Calculations on the point defect Nb_Y in YAl₃N₄ [Cm, #8] (ordered alloy, under the most favorable growth conditions for the defect, Δμ_Nb = -1.64 eV and Δμ_Y = -2.89 eV relative to the elemental phases) with r2SCAN with HSE06 band edges (remark: the host itself is unstable; the chemical potentials are unsure; not checked against measurements) yield a defect formation energy at the valence band maximum (q = +2) of -5.20 eV, a defect formation energy at the valence band maximum (q = +1) of -2.49 eV, a defect formation energy at the valence band maximum (q = 0) of 0.69 eV, a defect formation energy at the valence band maximum (q = -1) of 4.56 eV, a defect formation energy at the valence band maximum (q = -2) of 8.81 eV and a defect formation energy at mid-gap of -1.49 eV.
Calculations on the point defect Se_Sb in Al₂SbAs [P4̄m2, #115] (ordered alloy, under the most favorable growth conditions for the defect, Δμ_Se = -1.65 eV and Δμ_Sb = -0.48 eV relative to the elemental phases) with r2SCAN+rVV10 with HSE06 band edges (remark: not checked against measurements) yield a defect formation energy at the valence band maximum (q = +1) of -0.56 eV, a defect formation energy at the valence band maximum (q = -1) of 2.56 eV and a defect formation energy at mid-gap of 0.10 eV.
With r2SCAN with HSE06 band edges + a polaron self-interaction correction, we obtain for Er on Si's site in Si2CN4 [Aea2] (with chemical potentials relative to the elements of -5.01 eV for Er and -2.98 eV for Si) (remark: the host itself is unstable; the chemical potentials are unsure; not converged with the cell's size; the guest's 4f shell is frozen; not checked against measurements) a defect formation energy at the valence band maximum (q = 0) of 3.58 eV.
Calculations on Ce on Ge's site in zinc-blende GeSi (with the pure elements as reservoirs) with HSE06 (remark: not converged with the cell's size; a hybrid suits this metal reservoir poorly; not checked against measurements) yield a defect formation energy at the valence band maximum (q = +1) of 1.39 eV and a defect formation energy at the valence band maximum (q = 0) of 1.74 eV.
With r2SCAN with HSE06 band edges, we obtain for the point defect Nᵢ in ZnSe (at the chemical-potential limit giving the lowest formation energy, Δμ(N) = -1.03 eV (elemental reference)) (remark: a lower state may be missing; not checked against measurements) a defect formation energy at the valence band maximum (q = +2) of 4.63 eV.
Calculations on the point defect Pt_La in hexagonal La₂O₃ (under the most favourable growth conditions for the dopant, Δμ_Pt = -0.49 eV and Δμ_La = -7.53 eV relative to the elemental phases) with r2SCAN with HSE06 band edges (remark: not checked against measurements) yield a defect formation energy at the valence band maximum (q = -1) of 3.60 eV, a defect formation energy at the valence band maximum (q = -2) of 7.45 eV, a defect formation energy at the valence band maximum (q = -3) of 10.27 eV and a defect formation energy at mid-gap of 0.96 eV.
With r2SCAN with HSE06 band edges, we obtain for Fe on Ti's site in rutile TiO2 [P42/mnm] (in the growth that favours it most, with chemical potentials relative to the elements of -2.59 eV for Fe and -7.76 eV for Ti) (remark: a lower state may be missing; the defect may not keep this charge in a larger cell; not checked against measurements) a defect formation energy at the valence band maximum (q = +4) of 0.26 eV.
Calculations on interstitial Pt in As2Se3 [C2/m] (in the growth that favours it most, with chemical potentials relative to the elements of -1.27 eV for Pt) with r2SCAN+rVV10 with HSE06 band edges (remark: a lower state may be missing; not checked against measurements) yield a defect formation energy at the valence band maximum (q = -2) of 3.01 eV and a defect formation energy at mid-gap of 1.85 eV.
Calculations on the point defect W_Zn in MgZnSe₂ [P4̄m2, #115] (ordered alloy, under the most favorable growth conditions for the defect, Δμ_W = 0 eV and Δμ_Zn = -0.74 eV relative to the elemental phases) with r2SCAN+rVV10 with HSE06 band edges (remark: not checked against measurements) yield a defect formation energy at the valence band maximum (q = +2) of 0.59 eV, a defect formation energy at the valence band maximum (q = +1) of 2.01 eV, a defect formation energy at the valence band maximum (q = 0) of 4.15 eV, a defect formation energy at the valence band maximum (q = -1) of 6.85 eV, a defect formation energy at the valence band maximum (q = -2) of 10.10 eV and a defect formation energy at mid-gap of 3.48 eV.
Calculations on the point defect Re_In in In₃AlAs₄ [P4̄3m, #215] (ordered alloy, under the most favorable growth conditions for the defect, Δμ_Re = 0 eV and Δμ_In = -0.55 eV relative to the elemental phases) with r2SCAN+rVV10 with HSE06 band edges (remark: not checked against measurements) yield a defect formation energy at the valence band maximum (q = +3) of 2.40 eV, a defect formation energy at the valence band maximum (q = +2) of 1.97 eV, a defect formation energy at the valence band maximum (q = +1) of 2.19 eV, a defect formation energy at the valence band maximum (q = 0) of 2.77 eV, a defect formation energy at the valence band maximum (q = -1) of 4.34 eV and a defect formation energy at mid-gap of 2.71 eV.
Calculations on the point defect Cr_Ge in Ge₄Se₃S [P1̄, #2] (ordered alloy, site 2i, 1 × S + 2 × Se at ⟨d⟩ = 2.53 Å, defect-favouring growth conditions, Δμ(Cr) = -1.76 eV and Δμ(Ge) = 0 eV vs. the elements) with r2SCAN+rVV10 with HSE06 band edges (remark: the defect may not keep this charge in a larger cell; not checked against measurements) yield a defect formation energy at the valence band maximum (q = -2) of 4.37 eV.
With r2SCAN with HSE06 band edges, we obtain for the point defect Au_In in InAlP₂ [P4̄m2, #115] (under the most favourable growth conditions for the dopant, Δμ_Au = -0.06 eV and Δμ_In = -0.5 eV relative to the elemental phases) (remark: not checked against measurements) a defect formation energy at the valence band maximum (q = +1) of 1.57 eV, a defect formation energy at the valence band maximum (q = 0) of 1.92 eV, a defect formation energy at the valence band maximum (q = -1) of 2.65 eV, a defect formation energy at the valence band maximum (q = -2) of 3.99 eV and a defect formation energy at mid-gap of 1.52 eV.
With r2SCAN with HSE06 band edges, we obtain for the point defect Sn_Al in Ga₃AlP₄ [P4̄3m, #215] (ordered alloy, under the most favorable growth conditions for the defect, Δμ_Sn = 0 eV and Δμ_Al = -1.39 eV relative to the elemental phases) (remark: not checked against measurements) a defect formation energy at the valence band maximum (q = +1) of -0.83 eV and a defect formation energy at mid-gap of 0.31 eV.
Calculations on the point defect Ptᵢ in zinc-blende BP (at the chemical-potential limit giving the lowest formation energy, Δμ(Pt) = -0.97 eV (elemental reference)) with r2SCAN with HSE06 band edges (remark: a lower state may be missing; not checked against measurements) yield a defect formation energy at the valence band maximum (q = +1) of 7.11 eV, a defect formation energy at the valence band maximum (q = 0) of 7.64 eV and a defect formation energy at mid-gap of 7.64 eV.
With HSE06, we obtain for the point defect Crᵢ in Al₇BN₈ [Cm, #8] (ordered alloy, elemental reference states for all atomic chemical potentials) (remark: a lower state may be missing; a hybrid suits this metal reservoir poorly; not checked against measurements) a defect formation energy at the valence band maximum (q = -3) of 15.90 eV.
Calculations on the point defect Sr_Al in AlSb (under the most favourable growth conditions for the dopant, Δμ_Sr = -2.3 eV and Δμ_Al = -0.42 eV relative to the elemental phases) with r2SCAN+rVV10 with HSE06 band edges + a polaron self-interaction correction (remark: not converged with the cell's size; not checked against measurements) yield a defect formation energy at the valence band maximum (q = 0) of 2.63 eV.
With r2SCAN+rVV10 with HSE06 band edges, we obtain for the point defect Cd_Ge in cristobalite-like GeSe₂ [I4̄2d, #122] (under the most favourable growth conditions for the dopant, Δμ_Cd = -1.48 eV and Δμ_Ge = -0.9 eV relative to the elemental phases) (remark: not checked against measurements) a defect formation energy at the valence band maximum (q = 0) of 1.66 eV, a defect formation energy at the valence band maximum (q = -1) of 2.60 eV, a defect formation energy at the valence band maximum (q = -2) of 3.62 eV and a defect formation energy at mid-gap of 1.25 eV.
With r2SCAN+rVV10 with HSE06 band edges, we obtain for the point defect Ga_Cd in Mg₃CdTe₄ [P4̄3m, #215] (ordered alloy, under the most favorable growth conditions for the defect, Δμ_Ga = 0 eV and Δμ_Cd = -0.2 eV relative to the elemental phases) (remark: not checked against measurements) a defect formation energy at the valence band maximum (q = +1) of -0.98 eV and a defect formation energy at the valence band maximum (q = -1) of 3.21 eV.
With r2SCAN with HSE06 band edges + a hydrogenic model with r2SCAN's band mass, we obtain for the point defect La_Mg in MgZnO₂ [Pmc2₁, #26] (ordered alloy, under the most favorable growth conditions for the defect, Δμ_La = -4.26 eV and Δμ_Mg = -2.66 eV relative to the elemental phases) (remark: the host itself is unstable; the chemical potentials are unsure; not converged with the cell's size; not checked against measurements) a defect formation energy at the valence band maximum (q = 0) of 1.87 eV.
With r2SCAN with HSE06 band edges, we obtain for the point defect Tiᵢ in rutile GeO₂ (at the chemical-potential limit giving the lowest formation energy, Δμ(Ti) = -4.55 eV (elemental reference)) (remark: a lower state may be missing; an unsure finite-size correction; not checked against measurements) a defect formation energy at the valence band maximum (q = +4) of -4.58 eV, a defect formation energy at the valence band maximum (q = +3) of -2.02 eV and a defect formation energy at mid-gap of 2.93 eV.
Calculations on the point defect Sb_P in GaAl₃P₄ [P4̄3m, #215] (ordered alloy, under the most favorable growth conditions for the defect, Δμ_Sb = 0 eV and Δμ_P = -0.58 eV relative to the elemental phases) with r2SCAN with HSE06 band edges (remark: the defect may not keep this charge in a larger cell; not checked against measurements) yield a defect formation energy at the valence band maximum (q = +2) of 1.56 eV and a defect formation energy at the valence band maximum (q = +1) of 1.15 eV.
With r2SCAN+rVV10 with HSE06 band edges, we obtain for the point defect B_S in rock-salt PbS (under the most favourable growth conditions for the dopant, Δμ_B = -0.15 eV and Δμ_S = -1.34 eV relative to the elemental phases) (remark: not checked against measurements) a defect formation energy at the valence band maximum (q = +3) of 2.26 eV, a defect formation energy at the valence band maximum (q = +2) of 2.91 eV, a defect formation energy at the valence band maximum (q = -1) of 4.48 eV, a defect formation energy at the valence band maximum (q = -2) of 4.72 eV and a defect formation energy at the valence band maximum (q = -3) of 5.02 eV.
Calculations on the point defect Naᵢ in Al₈SbAs₇ [F4̄3m, #216] (atomically ordered alloy, growth limit most favourable to defect formation, sodium chemical potential of -0.66 eV measured from the element) with r2SCAN with HSE06 band edges (remark: a lower state may be missing; not checked against measurements) yield a defect formation energy at the valence band maximum (q = +1) of 0.38 eV and a defect formation energy at mid-gap of 1.20 eV.
With r2SCAN+rVV10 with HSE06 band edges, we obtain for a vanadium substitutional on Ge in orthorhombic GeSe (under the most favourable growth conditions for the dopant, Δμ_V = -1.89 eV and Δμ_Ge = 0 eV relative to the elemental phases) (remark: not checked against measurements) a defect formation energy at the valence band maximum (q = 0) of 1.24 eV, a defect formation energy at the valence band maximum (q = -1) of 2.58 eV, a defect formation energy at the valence band maximum (q = -2) of 3.92 eV and a defect formation energy at mid-gap of 1.24 eV.